Relaxed structures from a DFT study of a Si dangling bond (backed by three Si) near the interface of HfO2 on Si(001)

They can include metastable forms and reference structures, such as a clean host or a free molecule. Learned potentials proposed many of the starting structures, and made any amorphous part.

A reaction's end (ClH4Hf39O90Si104, net moment 1 μB), relaxed in r2SCAN:
238
Lattice="10.8885 0 0 0 10.8885 0 -0.3885 -0.5417 31.6355" pbc="T T T"
O 1.329 9.324 0.156
O 1.203 4.131 0.274
Si 7.648 8.36 0.371
Si 0.164 10.456 0.407
Si 5.374 10.699 0.422
Si 2.409 3.045 0.537
Si 7.459 3.156 0.721
Si 5.838 4.949 0.719
Si 10.876 5.166 0.657
Si 2.401 8.196 0.668
Si 1.246 1.285 1.672
Si 9.335 9.445 1.687
Si 6.556 1.314 1.832
Si 9.315 3.992 1.919
Si 3.987 4.072 1.916
Si 6.711 6.769 1.884
Si 3.942 9.474 1.858
Si 1.159 6.722 1.958
Si 8.027 -0.05 3.096
Si 10.738 2.569 3.133
Si 2.566 -0.016 3.158
Si 5.293 8.095 3.208
Si 10.642 8.121 3.187
Si 5.234 2.628 3.268
Si 2.602 5.411 3.255
Si 8.064 5.442 3.28
Si 9.371 1.266 4.525
Si 1.207 3.981 4.507
Si 1.173 9.49 4.5
Si 6.679 9.482 4.505
Si 3.891 1.281 4.606
Si 6.643 4.032 4.555
Si 3.929 6.771 4.601
Si 9.4 6.77 4.635
Si 5.306 -0.079 5.894
Si 10.716 -0.074 5.904
Si 2.541 2.659 5.927
Si 8.02 2.652 5.882
Si 5.284 5.382 5.931
Si 10.774 5.361 5.9
Si 2.534 8.131 5.894
Si 8.002 8.133 5.92
Si 9.387 4.013 7.236
Si 3.927 9.461 7.242
Si 1.181 1.294 7.264
Si 6.658 1.291 7.258
Si 3.917 4.016 7.285
Si 1.219 6.731 7.273
Si 6.651 6.759 7.263
Si 9.368 9.464 7.289
Si 2.569 -0.066 8.585
Si 8.005 -0.065 8.644
Si 5.293 2.644 8.623
Si 10.728 2.665 8.616
Si 8.033 5.387 8.579
Si 5.27 8.098 8.612
Si 10.729 8.082 8.625
Si 2.569 5.378 8.654
Si 6.68 4.037 9.933
Si 1.231 9.452 9.945
Si 3.909 1.273 9.968
Si 9.379 1.313 9.976
Si 1.197 4.001 10.005
Si 3.947 6.736 9.997
Si 9.374 6.711 9.986
Si 6.616 9.451 9.987
Si -0.116 -0.059 11.281
Si 2.562 2.617 11.349
Si 8.031 2.705 11.309
Si 5.318 5.351 11.32
Si 7.964 8.046 11.314
Si 2.582 8.111 11.328
Si 5.248 -0.074 11.352
Si 10.737 5.368 11.372
Si 9.359 9.467 12.536
Si 6.603 1.387 12.605
Si 1.215 1.248 12.736
Si 3.971 3.967 12.66
Si 1.258 6.736 12.685
Si 6.633 6.683 12.74
Si 9.378 4.011 12.754
Si 3.901 9.443 12.755
Si 8.004 0 13.789
Si 10.707 8.136 13.903
Si 2.679 5.355 14.013
Si -0.113 2.637 14.092
Si 5.293 2.657 14.106
Si 7.98 5.323 14.141
Si 5.258 8.048 14.088
Si 2.568 -0.078 14.168
Si 6.703 9.553 15.144
Si 9.275 1.26 15.282
Si 9.427 6.765 15.296
Si 1.369 3.969 15.384
Si 1.134 9.386 15.418
Si 3.99 1.262 15.538
Si 4.003 6.631 15.547
Si 6.622 3.979 15.588
Si 1.941 7.387 16.284
Si 8.135 8.319 16.443
Si 0.176 5.616 16.488
Si 10.35 10.562 16.585
Si 5.576 -0.04 16.736
Si 7.726 2.257 16.762
Si 2.926 2.909 16.86
Si 5.167 5.152 17.092
O 9.211 9.441 17.215
O 6.673 1.076 17.292
O 7.011 7.63 17.347
O 4.022 3.992 17.523
O 10.533 5.045 17.89
O 10.594 0.414 18.034
H 8.421 2.795 17.953
H 1.527 6.983 17.956
O 5.018 9.895 17.962
O 2.313 2.285 18.231
O 5.726 5.74 18.511
Hf 5.966 8.029 19.025
Cl 1.112 7.004 19.35
Hf 9.222 10.267 19.341
O 7.698 9.034 19.416
Hf 1.004 1.416 19.489
O 3.913 7.934 19.553
O 1.668 10.306 19.583
Hf 3.679 10.03 19.73
O 10.628 2.89 19.837
O 8.091 0.942 19.881
O 4.367 1.089 19.92
Hf 10.157 4.93 19.878
O 8.632 6.226 19.867
O 5.995 3.06 20.045
Hf 3.968 3.181 20.27
Hf 6.835 4.989 20.441
O 10.061 8.827 20.426
O 2.47 4.537 20.515
O 8.55 3.854 20.607
O 5.483 9.745 20.642
O 6.509 7.133 20.711
O 10.481 0.439 20.806
Hf 6.268 0.891 20.8
O 2.113 1.98 21.088
O 4.8 5.094 21.06
Hf 3.298 6.638 21.134
Hf 8.344 7.886 21.2
Hf 9.219 2.086 21.372
O 0.305 5.319 21.578
Hf 0.856 9.634 21.551
O 2.971 10.12 21.664
O 1.544 7.744 21.822
O 7.582 9.975 21.922
O 7.323 1.992 22.177
O 4.095 2.887 22.278
Hf 1.613 3.857 22.294
O 4.416 7.693 22.297
O 6.902 4.998 22.485
O 9.117 6.433 22.465
O -0.255 2.867 22.599
O 5.249 0.505 22.669
Hf 3.195 0.915 22.786
Hf 5.654 9.156 22.782
O 3.027 5.457 22.947
O 10.189 8.809 22.966
Hf 0.139 6.811 23.065
Hf 5.025 4.562 23.237
O 7.371 8.014 23.249
O 1.089 -0.177 23.286
O 9.2 0.809 23.448
O 2.021 2.317 23.692
Hf 8.594 9.8 23.753
Hf 7.82 6.049 24.039
Hf 0.194 1.52 24.119
Hf 6.795 1.535 24.091
O 0.854 5.076 24.093
O 6.07 3.314 24.391
O 3.29 -0.205 24.53
O 5.709 6.038 24.523
O 1.632 7.747 24.459
O 6.636 10.402 24.495
O 4.928 8.628 24.766
O 9.923 6.687 24.888
Hf 2.615 6.001 24.977
O 3.682 4.25 25.112
O 8.54 4.464 25.233
Hf 1.656 9.606 25.315
O 5.107 1.411 25.584
O 0.245 2.894 25.574
O 8.842 9.652 25.741
O 0.705 0.43 25.824
O 7.985 1.547 25.79
Hf 10.507 4.836 25.802
O 7.63 7.091 25.853
Hf 4.798 10.334 25.9
Hf 5.649 7.3 26.113
Hf 4.346 3.015 26.467
O 3.656 6.84 26.523
O 1.41 5.66 26.582
Hf 9.386 7.806 26.603
Hf 7.773 3.322 26.845
O 0.325 8.747 26.775
O 3.062 9.509 26.807
O 5.915 4.215 26.914
O 6.213 9.232 27.068
Hf 7.997 -0.096 27.333
Hf 0.457 1.854 27.39
O 2.477 2.726 27.382
O 9.751 3.408 27.377
O 9.88 6.026 27.54
O 4.483 0.374 27.942
O 9.805 0.524 27.901
O 7.079 1.739 28.037
Hf 2.317 6.685 28.145
O 6.106 6.763 28.12
O 8.87 8.925 28.249
O 1.426 0.243 28.571
O 3.655 5.314 28.721
Hf -0.075 9.746 28.707
O 4.715 2.984 28.785
O 7.812 4.359 28.755
Hf 3.125 9.953 28.817
Hf 5.846 4.923 28.89
Hf 10.057 4.649 29.04
O 1.646 8.489 29.021
O 0.502 3.002 29.122
O 6.923 -0.407 29.208
Hf 2.476 3.649 29.192
O 1.176 5.395 29.216
Hf 6.377 8.507 29.186
Hf 5.623 1.201 29.295
O 4.394 8.483 29.267
O 7.495 7.343 30.48
O 10.201 10.243 30.539
O 4.434 -0.015 30.664
O 2.775 2.409 30.736
O 5.36 4.865 30.809
H 7.284 2.281 30.877
O 9.755 5.113 30.945
H 2.661 6.979 31.145
O 6.106 9.011 31.575

A reaction's end (ClH4Hf39O90Si104, net moment 1 μB), relaxed in r2SCAN:
238
Lattice="10.8885 0 0 0 10.8885 0 -0.3885 -0.5417 31.6355" pbc="T T T"
O 1.336 9.354 0.155
O 1.198 4.152 0.269
Si 7.645 8.382 0.382
Si 0.162 10.48 0.396
Si 5.366 10.709 0.427
Si 2.409 3.074 0.538
Si 10.873 5.191 0.647
Si 7.451 3.18 0.727
Si 5.832 4.973 0.72
Si 2.397 8.221 0.679
Si 1.238 1.316 1.667
Si 9.331 9.479 1.69
Si 6.541 1.339 1.835
Si 9.308 4.027 1.917
Si 3.978 4.108 1.923
Si 6.699 6.796 1.888
Si 3.933 9.502 1.872
Si 1.144 6.751 1.961
Si 8.02 -0.014 3.103
Si 10.732 2.605 3.134
Si 2.556 0.021 3.163
Si 5.288 8.128 3.219
Si 10.634 8.156 3.195
Si 5.224 2.662 3.275
Si 2.591 5.448 3.265
Si 8.056 5.475 3.284
Si 9.362 1.31 4.531
Si 1.194 4.019 4.518
Si 1.163 9.531 4.508
Si 6.67 9.521 4.517
Si 3.878 1.321 4.616
Si 6.633 4.071 4.563
Si 3.917 6.813 4.614
Si 9.385 6.808 4.643
Si 5.296 -0.035 5.906
Si 10.707 -0.029 5.913
Si 2.53 2.702 5.941
Si 8.013 2.699 5.892
Si 5.275 5.425 5.941
Si 10.758 5.401 5.913
Si 2.527 8.183 5.908
Si 7.992 8.175 5.934
Si 1.168 1.34 7.28
Si 6.647 1.343 7.267
Si 3.905 4.065 7.299
Si 9.37 4.059 7.263
Si 1.205 6.781 7.276
Si 6.637 6.805 7.28
Si 3.916 9.515 7.268
Si 9.357 9.512 7.301
Si 2.559 -0.004 8.615
Si 5.287 2.698 8.637
Si 10.716 2.709 8.64
Si 8.013 5.438 8.608
Si 5.26 8.148 8.636
Si 10.719 8.13 8.634
Si 7.995 -0.01 8.652
Si 2.554 5.437 8.658
Si 3.9 1.352 9.998
Si 9.363 1.357 10.003
Si 1.183 4.068 10.012
Si 6.654 4.091 9.97
Si 3.926 6.786 10.017
Si 9.361 6.771 10.005
Si 1.219 9.498 9.959
Si 6.609 9.516 10.001
Si -0.126 -0.024 11.303
Si 8.02 2.761 11.336
Si 7.96 8.119 11.332
Si 5.237 -0.012 11.366
Si 2.562 2.728 11.374
Si 5.279 5.405 11.36
Si 10.719 5.419 11.388
Si 2.568 8.165 11.353
Si 6.584 1.447 12.628
Si 9.367 9.501 12.593
Si 1.212 1.331 12.701
Si 1.241 6.781 12.706
Si 6.613 6.755 12.735
Si 3.922 4.077 12.77
Si 9.366 4.071 12.784
Si 3.89 9.509 12.77
Si 8.007 0.069 13.807
Si 10.7 8.127 13.963
Si 2.56 0.033 14.137
Si -0.096 2.692 14.092
Si 5.275 2.716 14.148
Si 7.955 5.407 14.14
Si 2.609 5.479 14.15
Si 5.252 8.115 14.101
Si 6.709 9.611 15.145
Si 9.262 1.363 15.288
Si 1.092 9.516 15.338
Si 9.417 6.76 15.378
Si 1.319 4.015 15.475
Si 3.987 1.3 15.586
Si 6.607 4.073 15.592
Si 3.977 6.785 15.639
Si 8.115 8.347 16.439
Si 10.409 5 16.537
Si 10.311 -0.254 16.556
Si 2.455 8.244 16.7
Si 5.633 0.011 16.772
Si 7.733 2.371 16.767
Si 2.919 2.953 16.904
Si 5.149 5.22 17.114
O 9.186 9.493 17.194
O 6.692 1.173 17.286
O 6.988 7.65 17.336
O 4.023 4.04 17.549
H 3.125 9.32 17.473
O 10.592 0.432 18.025
H 8.408 2.88 17.983
O 5.202 9.949 18.048
O 10.473 4.946 18.127
Cl 1.265 7.26 18.07
O 2.348 2.336 18.307
O 5.735 5.758 18.546
Hf 5.996 8.009 19.051
Hf 9.246 10.213 19.318
O 7.744 8.959 19.429
Hf 0.994 1.389 19.482
O 3.92 7.891 19.553
O 1.666 10.297 19.559
Hf 3.68 9.991 19.69
O 8.085 0.868 19.9
O 4.325 1.052 19.939
O 10.546 2.776 19.887
O 8.548 6.13 19.868
O 5.967 3.007 20.036
Hf 10.03 4.792 20.047
Hf 3.936 3.153 20.221
O 10.119 8.721 20.321
O 2.475 4.541 20.487
Hf 6.803 4.949 20.46
O 5.48 9.712 20.645
O 8.465 3.741 20.726
O 10.485 0.34 20.803
Hf 6.243 0.87 20.782
O 6.509 7.134 20.775
O 2.086 1.955 21.087
O 4.801 5.054 21.058
Hf 3.321 6.609 21.12
Hf 8.385 7.84 21.195
Hf 9.209 1.953 21.431
Hf 0.862 9.564 21.486
O 0.36 5.27 21.551
O 1.521 7.633 21.592
O 2.955 10.055 21.625
O 7.616 9.883 21.902
O 7.291 1.909 22.204
O 4.05 2.868 22.251
Hf 1.658 3.801 22.295
O 4.4 7.654 22.324
O 9.138 6.318 22.421
O 6.882 4.937 22.509
O -0.232 2.822 22.594
O 5.234 0.448 22.657
Hf 3.195 0.847 22.749
Hf 5.693 9.088 22.756
O 3.028 5.43 22.933
O 10.175 8.719 22.862
Hf 0.16 6.752 23.007
Hf 5.002 4.526 23.233
O 1.081 -0.26 23.271
O 7.421 7.949 23.262
O 9.242 0.75 23.394
O 2.045 2.246 23.695
Hf 8.616 9.746 23.73
Hf 7.833 5.996 24.028
Hf 0.221 1.471 24.107
Hf 6.756 1.478 24.11
O 0.864 5.033 24.071
O 5.966 3.243 24.425
O 1.633 7.724 24.352
O 6.671 10.344 24.447
O 3.302 -0.271 24.5
O 5.723 5.986 24.525
O 9.933 6.646 24.847
O 4.965 8.575 24.76
Hf 2.616 5.993 24.955
O 3.656 4.239 25.094
O 8.548 4.407 25.219
Hf 1.66 9.567 25.276
O 5.115 1.323 25.599
O 0.261 2.854 25.557
O 8.868 9.609 25.716
O 0.73 0.389 25.811
O 7.992 1.507 25.762
Hf 10.519 4.795 25.776
O 7.652 7.03 25.855
Hf 4.784 10.26 25.902
Hf 5.676 7.246 26.108
Hf 4.387 2.994 26.405
O 3.661 6.826 26.498
O 1.411 5.658 26.554
Hf 9.411 7.762 26.581
O 0.352 8.695 26.743
O 3.056 9.477 26.798
Hf 7.801 3.281 26.853
O 5.942 4.186 26.901
O 6.233 9.19 27.058
Hf 8.013 -0.142 27.316
O 2.515 2.69 27.35
Hf 0.485 1.819 27.375
O 9.775 3.372 27.367
O 9.894 5.982 27.518
O 4.498 0.315 27.947
O 9.822 0.489 27.87
O 7.097 1.693 28.017
Hf 2.335 6.666 28.126
O 6.122 6.728 28.123
O 8.899 8.891 28.224
O 1.438 0.215 28.562
O 7.829 4.317 28.75
O 3.679 5.287 28.686
Hf -0.067 9.714 28.696
O 4.739 2.948 28.772
Hf 3.128 9.926 28.818
Hf 5.861 4.884 28.886
Hf 10.093 4.619 29.027
O 1.645 8.458 29.011
O 0.536 2.971 29.102
O 6.942 -0.446 29.196
Hf 2.513 3.619 29.16
O 1.203 5.364 29.188
Hf 6.37 8.476 29.184
Hf 5.638 1.162 29.281
O 4.387 8.441 29.255
O 7.498 7.355 30.493
O 10.205 10.239 30.518
O 4.43 -0.033 30.651
O 2.787 2.426 30.743
O 5.361 4.868 30.801
H 7.272 2.3 30.883
O 9.771 5.123 30.917
H 2.661 7 31.16
O 6.095 9.019 31.581

A reaction's end (ClH4Hf39O90Si104, net moment 1 μB), relaxed in r2SCAN:
238
Lattice="10.8885 0 0 0 10.8885 0 -0.3885 -0.5417 31.6355" pbc="T T T"
O 1.329 9.326 0.157
O 1.199 4.13 0.275
Si 7.643 8.366 0.373
Si 0.166 10.462 0.401
Si 5.369 10.703 0.426
Si 2.415 3.055 0.53
Si 7.453 3.161 0.725
Si 5.833 4.955 0.718
Si 10.877 5.172 0.652
Si 2.398 8.199 0.676
Si 1.247 1.292 1.669
Si 9.334 9.454 1.688
Si 6.549 1.319 1.839
Si 9.311 4.002 1.917
Si 3.984 4.08 1.921
Si 6.704 6.774 1.887
Si 3.937 9.479 1.866
Si 1.153 6.726 1.965
Si 8.023 -0.044 3.103
Si 10.734 2.576 3.134
Si 2.56 -0.01 3.165
Si 5.288 8.1 3.217
Si 10.637 8.128 3.194
Si 5.228 2.635 3.277
Si 2.597 5.416 3.265
Si 8.058 5.447 3.285
Si 9.367 1.275 4.533
Si 1.2 3.985 4.517
Si 1.168 9.498 4.512
Si 6.675 9.488 4.515
Si 3.884 1.286 4.616
Si 6.638 4.038 4.567
Si 3.923 6.777 4.615
Si 9.392 6.776 4.643
Si 5.299 -0.073 5.905
Si 10.709 -0.065 5.917
Si 2.533 2.664 5.94
Si 8.015 2.659 5.896
Si 5.279 5.388 5.946
Si 10.765 5.365 5.911
Si 2.528 8.138 5.912
Si 7.995 8.138 5.932
Si 1.174 1.302 7.282
Si 6.649 1.297 7.272
Si 3.908 4.021 7.3
Si 9.38 4.02 7.257
Si 1.207 6.736 7.288
Si 6.646 6.765 7.282
Si 3.924 9.469 7.263
Si 9.361 9.47 7.303
Si 2.561 -0.058 8.606
Si 5.283 2.65 8.641
Si 10.722 2.673 8.64
Si 8.024 5.395 8.604
Si 5.269 8.104 8.637
Si 10.715 8.085 8.645
Si 7.996 -0.061 8.657
Si 2.559 5.384 8.668
Si 3.898 1.284 9.994
Si 9.369 1.313 9.992
Si 1.189 4.016 10.033
Si 6.666 4.044 9.957
Si 3.936 6.74 10.013
Si 9.361 6.72 10.022
Si 1.224 9.45 9.96
Si 6.619 9.458 10.017
Si -0.128 -0.066 11.293
Si 8.023 2.709 11.324
Si 5.301 5.359 11.345
Si 2.576 8.113 11.35
Si 5.239 -0.071 11.371
Si 2.553 2.634 11.379
Si 10.727 5.383 11.411
Si 7.955 8.049 11.369
Si 6.594 1.392 12.618
Si 9.382 9.463 12.593
Si 1.198 1.244 12.736
Si 3.954 3.99 12.705
Si 1.265 6.748 12.732
Si 9.364 4.015 12.777
Si 6.594 6.691 12.785
Si 3.896 9.441 12.775
Si 7.986 -0.005 13.802
Si -0.17 8.116 13.975
Si -0.133 2.619 14.097
Si 5.29 2.664 14.125
Si 2.654 5.355 14.078
Si 2.559 -0.07 14.153
Si 7.96 5.33 14.157
Si 5.203 8.04 14.158
Si 6.694 9.54 15.155
Si 9.249 1.256 15.288
Si 9.426 6.728 15.338
Si 1.326 3.94 15.41
Si 3.987 1.258 15.533
Si 6.609 3.99 15.603
Si 3.912 6.647 15.665
Si 1.366 9.518 15.754
Si 8.135 8.307 16.448
Si 0.164 5.58 16.547
Si 1.8 7.305 16.554
Si 10.331 10.574 16.598
Si 5.577 -0.042 16.742
Si 7.714 2.265 16.772
Si 2.92 2.899 16.862
H 2.274 9.99 16.917
Si 5.15 5.147 17.116
O 9.197 9.442 17.216
O 6.659 1.086 17.306
O 7.003 7.61 17.34
O 4.024 3.965 17.555
H 8.414 2.8 17.962
O 10.617 5.091 18.017
O 5.043 9.886 17.974
O 10.545 0.437 18.052
O 2.299 2.294 18.239
O 5.724 5.727 18.533
Cl 1.36 7.588 18.588
Hf 5.985 8.021 19.027
O 7.708 9.008 19.413
Hf 9.213 10.26 19.35
Hf 0.983 1.422 19.476
O 3.966 7.936 19.59
O 1.672 10.364 19.619
Hf 3.686 10.037 19.715
O 8.069 0.933 19.899
O 4.33 1.1 19.91
O 10.567 2.851 19.85
Hf 10.088 4.873 19.923
O 8.582 6.192 19.851
O 5.972 3.047 20.041
Hf 3.938 3.203 20.225
Hf 6.82 4.987 20.449
O 10.089 8.787 20.375
O 2.474 4.592 20.47
O 8.498 3.814 20.645
O 5.491 9.785 20.643
O 6.507 7.147 20.743
O 10.467 0.41 20.817
Hf 6.237 0.947 20.788
O 2.092 2.019 21.07
O 4.805 5.092 21.06
Hf 3.331 6.659 21.132
Hf 8.36 7.878 21.195
Hf 9.208 2.046 21.404
O 0.327 5.331 21.509
Hf 0.864 9.629 21.516
O 1.53 7.698 21.63
O 2.979 10.103 21.66
O 7.631 9.927 21.899
O 7.306 1.988 22.201
O 4.066 2.905 22.245
Hf 1.631 3.861 22.268
O 4.423 7.696 22.331
O 9.129 6.397 22.437
O 6.896 4.975 22.501
O -0.246 2.883 22.589
O 5.243 0.516 22.665
Hf 3.196 0.91 22.764
Hf 5.687 9.158 22.763
O 3.023 5.467 22.926
O 10.204 8.788 22.918
Hf 0.153 6.806 23.004
Hf 5.008 4.565 23.227
O 1.094 -0.182 23.27
O 7.4 7.999 23.257
O 9.224 0.809 23.418
O 2.032 2.32 23.676
Hf 8.619 9.796 23.734
Hf 7.83 6.042 24.03
Hf 0.212 1.53 24.103
Hf 6.781 1.528 24.108
O 0.853 5.085 24.055
O 5.976 3.285 24.417
O 1.64 7.77 24.367
O 6.667 10.393 24.447
O 3.3 -0.197 24.519
O 5.722 6.03 24.52
O 4.955 8.629 24.762
Hf 2.613 6.03 24.949
O 9.932 6.69 24.853
O 3.662 4.279 25.091
O 8.544 4.45 25.224
Hf 1.66 9.613 25.284
O 5.137 1.374 25.616
O 0.265 2.903 25.559
O 8.854 9.649 25.726
O 0.717 0.435 25.805
O 7.996 1.547 25.78
Hf 10.515 4.841 25.776
O 7.647 7.076 25.853
Hf 4.788 10.312 25.909
Hf 5.669 7.292 26.102
Hf 4.387 3.037 26.409
O 3.661 6.859 26.495
O 1.411 5.692 26.55
Hf 9.405 7.803 26.581
O 0.346 8.745 26.744
O 3.056 9.514 26.798
Hf 7.802 3.318 26.86
O 5.945 4.222 26.905
O 6.229 9.228 27.061
Hf 8.013 -0.104 27.328
O 2.514 2.725 27.35
Hf 0.484 1.856 27.374
O 9.778 3.411 27.369
O 9.895 6.023 27.521
O 9.823 0.526 27.882
O 4.497 0.347 27.954
O 7.1 1.73 28.036
Hf 2.339 6.695 28.124
O 6.117 6.76 28.114
O 8.896 8.925 28.231
O 1.439 0.247 28.561
O 3.681 5.316 28.685
Hf -0.065 9.746 28.694
O 4.738 2.979 28.769
O 7.831 4.354 28.755
Hf 3.127 9.954 28.82
Hf 5.863 4.919 28.888
Hf 10.097 4.653 29.028
O 1.646 8.487 29.009
O 0.538 3.003 29.104
O 6.937 -0.418 29.204
Hf 2.517 3.645 29.162
O 1.206 5.394 29.189
Hf 6.369 8.502 29.183
Hf 5.637 1.193 29.289
O 4.385 8.464 29.252
O 7.489 7.348 30.481
O 10.214 10.244 30.527
O 4.433 -0.022 30.66
O 2.789 2.427 30.732
O 5.355 4.864 30.804
H 7.278 2.281 30.882
O 9.777 5.122 30.929
H 2.657 6.98 31.154
O 6.099 9.013 31.577

A reaction's end (ClH4Hf39O90Si104, net moment 1 μB), relaxed in r2SCAN:
238
Lattice="10.8885 0 0 0 10.8885 0 -0.3885 -0.5417 31.6355" pbc="T T T"
O 1.313 9.321 0.155
O 1.192 4.125 0.261
Si 7.627 8.356 0.372
Si 0.156 10.463 0.406
Si 5.345 10.685 0.425
Si 2.409 3.053 0.527
Si 7.436 3.155 0.723
Si 5.821 4.952 0.719
Si 10.873 5.167 0.653
Si 2.381 8.195 0.681
Si 1.239 1.292 1.671
Si 9.316 9.452 1.682
Si 6.53 1.31 1.83
Si 9.301 3.997 1.911
Si 3.97 4.08 1.922
Si 6.691 6.769 1.889
Si 3.919 9.472 1.874
Si 1.14 6.72 1.971
Si 8.005 -0.049 3.101
Si 10.722 2.574 3.135
Si 2.545 -0.011 3.171
Si 5.276 8.095 3.222
Si 10.618 8.125 3.192
Si 5.212 2.628 3.274
Si 2.584 5.412 3.271
Si 8.047 5.441 3.284
Si 9.351 1.272 4.53
Si 1.186 3.983 4.524
Si 1.149 9.493 4.511
Si 6.66 9.485 4.521
Si 3.871 1.285 4.622
Si 6.624 4.032 4.564
Si 3.909 6.774 4.62
Si 9.377 6.773 4.646
Si 5.284 -0.075 5.912
Si 10.692 -0.07 5.917
Si 2.518 2.661 5.947
Si 8 2.655 5.896
Si 5.266 5.382 5.947
Si 10.751 5.365 5.918
Si 2.509 8.136 5.91
Si 7.98 8.135 5.937
Si 1.157 1.294 7.285
Si 6.636 1.296 7.278
Si 3.896 4.019 7.306
Si 9.363 4.017 7.258
Si 1.196 6.736 7.295
Si 6.629 6.761 7.285
Si 3.901 9.466 7.264
Si 9.346 9.468 7.308
Si 2.543 -0.063 8.613
Si 5.271 2.649 8.648
Si 10.704 2.666 8.639
Si 8.01 5.392 8.606
Si 5.242 8.098 8.633
Si 7.981 -0.062 8.664
Si 2.547 5.384 8.675
Si 10.704 8.087 8.651
Si 3.881 1.284 9.997
Si 9.352 1.315 10.002
Si 1.172 4.01 10.025
Si 6.653 4.046 9.964
Si 3.921 6.739 10.028
Si 9.348 6.718 10.019
Si 1.206 9.454 9.977
Si 6.587 9.457 10.004
Si 10.744 -0.057 11.307
Si 8.006 2.711 11.332
Si 7.925 8.052 11.334
Si 5.222 -0.069 11.37
Si 2.535 2.636 11.374
Si 5.29 5.356 11.356
Si 10.72 5.374 11.398
Si 2.554 8.107 11.361
Si 6.572 1.395 12.621
Si 9.321 9.466 12.555
Si 3.944 3.974 12.708
Si 1.245 6.721 12.729
Si 1.192 1.26 12.752
Si 9.359 4.017 12.776
Si 6.603 6.692 12.778
Si 3.881 9.445 12.776
Si 7.977 0.012 13.785
Si 10.657 8.113 13.888
Si -0.138 2.639 14.114
Si 5.265 2.648 14.12
Si 2.654 5.36 14.065
Si 5.219 8.048 14.126
Si 2.545 -0.063 14.161
Si 7.958 5.322 14.155
Si 6.676 9.571 15.14
Si 9.232 1.272 15.29
Si 9.403 6.746 15.328
Si 1.077 9.402 15.343
Si 1.343 3.951 15.439
Si 3.968 1.254 15.562
Si 6.589 3.983 15.587
Si 3.956 6.652 15.624
Si 1.886 7.461 16.349
Si 0.282 5.727 16.434
Si 8.12 8.335 16.409
Si 10.33 10.568 16.543
Si 5.57 -0.038 16.741
Si 7.687 2.267 16.754
Si 2.941 2.922 16.878
Si 5.17 5.164 17.1
O 9.188 9.457 17.201
O 6.645 1.09 17.328
O 7.01 7.617 17.32
O 4.047 3.987 17.575
H 8.391 2.826 17.94
O 10.625 0.384 18.015
O 5.032 9.88 17.979
O 0.067 5.459 18.153
O 2.351 2.341 18.29
Cl 1.48 7.918 18.41
O 5.747 5.737 18.529
H 0.574 6.243 18.512
Hf 6.009 7.997 19.005
Hf 9.232 10.251 19.305
O 7.727 8.995 19.405
Hf 0.993 1.43 19.456
O 3.999 7.922 19.615
O 1.725 10.408 19.631
O 10.528 2.857 19.74
Hf 3.726 10.032 19.731
O 8.596 6.137 19.794
O 8.087 0.921 19.898
O 4.335 1.103 19.937
Hf 10.061 4.827 20.044
O 5.98 3.045 20.054
Hf 3.931 3.212 20.187
O 10.115 8.783 20.341
O 2.481 4.613 20.472
Hf 6.824 4.981 20.453
O 6.549 7.133 20.733
O 5.522 9.796 20.661
O 10.488 0.403 20.786
Hf 6.248 0.957 20.784
O 8.505 3.799 20.757
O 2.08 2.03 21.064
O 4.817 5.098 21.05
Hf 3.365 6.667 21.148
Hf 8.377 7.901 21.189
Hf 9.217 1.99 21.422
O 0.343 5.309 21.535
Hf 0.885 9.631 21.504
O 1.538 7.685 21.599
O 3.001 10.079 21.676
O 7.674 9.905 21.891
O 7.323 1.957 22.217
O 4.03 2.937 22.23
Hf 1.69 3.849 22.29
O 9.147 6.389 22.401
O 4.465 7.69 22.351
O -0.202 2.86 22.546
O 6.895 4.978 22.509
O 5.248 0.531 22.669
Hf 3.206 0.904 22.757
Hf 5.712 9.166 22.774
O 3.04 5.482 22.937
O 10.223 8.784 22.897
Hf 0.171 6.812 23.009
Hf 5.012 4.576 23.229
O 1.108 -0.174 23.253
O 7.427 7.995 23.256
O 9.263 0.801 23.396
O 2.059 2.313 23.694
Hf 8.644 9.793 23.737
Hf 7.846 6.044 24.026
Hf 0.232 1.535 24.101
Hf 6.778 1.523 24.126
O 0.869 5.086 24.063
O 5.938 3.269 24.413
O 1.649 7.778 24.354
O 6.698 10.387 24.421
O 3.31 -0.192 24.521
O 5.744 6.026 24.529
O 9.94 6.694 24.841
O 4.976 8.638 24.77
Hf 2.624 6.041 24.966
O 3.666 4.294 25.1
O 8.555 4.451 25.226
Hf 1.666 9.616 25.29
O 5.162 1.357 25.644
O 0.274 2.909 25.554
O 8.867 9.653 25.726
O 0.725 0.439 25.797
O 8.009 1.549 25.775
Hf 10.53 4.848 25.78
O 7.667 7.082 25.847
Hf 4.775 10.305 25.933
Hf 5.691 7.294 26.106
Hf 4.407 3.041 26.403
O 3.677 6.877 26.496
O 1.423 5.714 26.562
Hf 9.421 7.807 26.587
O 0.355 8.75 26.735
O 3.049 9.526 26.807
Hf 7.825 3.315 26.876
O 5.969 4.216 26.903
O 6.237 9.228 27.065
Hf 8.022 -0.111 27.338
O 2.532 2.723 27.344
Hf 0.498 1.86 27.374
O 9.801 3.42 27.37
O 9.905 6.028 27.521
O 9.831 0.535 27.879
O 4.504 0.334 27.973
O 7.111 1.719 28.04
Hf 2.378 6.714 28.144
O 6.137 6.756 28.112
O 8.912 8.932 28.229
O 1.446 0.255 28.559
O 3.707 5.309 28.671
Hf -0.06 9.755 28.704
O 4.756 2.971 28.764
O 7.847 4.346 28.758
Hf 5.882 4.914 28.893
Hf 3.127 9.965 28.852
Hf 10.129 4.662 29.033
O 1.639 8.499 29.016
O 0.56 3.009 29.098
O 6.938 -0.43 29.212
Hf 2.539 3.645 29.16
O 1.234 5.402 29.191
O 4.348 8.417 29.21
Hf 6.342 8.494 29.194
Hf 5.651 1.189 29.301
O 7.471 7.339 30.475
O 10.215 10.257 30.527
O 4.407 -0.061 30.64
O 2.796 2.427 30.73
O 5.353 4.859 30.8
H 7.248 2.279 30.873
O 9.786 5.13 30.923
H 2.645 6.98 31.157
O 6.067 8.992 31.558
